DFT results

Formula	Symmetry	Case	Method	Remark	Result
B5N2PAs2	R3m	-	PET-OMAD-S (machine-learned potential)	-	bulk modulus 184 GPa
RhAlF6	R-3	+3% [1-100] uniaxial strain, lateral dimensions fixed	MACE-MPA-0+D3(BJ) (machine-learned potential)	-	energy relative to the unstrained cell 2.497 meV/atom; uniaxial stress, positive in tension 2.265 GPa
Al4Se3S3	Cm	-	rVV10	doubtful	mean electron effective mass 0.41 electron masses
Na2AgBi	Cmcm	-	HSE	-	computed band gap 0.78 eV
hexagonal InSc3	P63/mmc	-	HISS	-	computed band gap 0.00 eV
MoB4	P63/mmc	-	r²SCAN	without LO-TO splitting	highest zone-center phonon frequency 938 cm⁻¹
Ir3Cr	P2/m	-	r2SCAN+rVV10	not the ground state	net magnetic moment 0.00 μB per atom
TaTi3CN3	P4/mmm	-	HSE	-	density of states within about 0.2 eV of the Fermi level 0.275 states/eV per atom
Lu2Si2O7	C2/m	at p = 4 GPa	GGA-PBEsol	-	static dielectric constant 8.9
ZnScMg2	P4mm	-	DFT-LDA	-	volume 19.0 Å³ per atom
In4CdP4Se	R3m	under +2.4% shear between [1-100] and [11-20]	r2SCAN+D3(BJ)-ATM	-	energy relative to the unstrained cell 1.582 meV/atom; shear stress 0.812 GPa
NiRu2Mo	P-6m2	at p = 4.5 GPa	SevenNet-l3i5 (machine-learned potential)	-	volume 13.5 Å³ per atom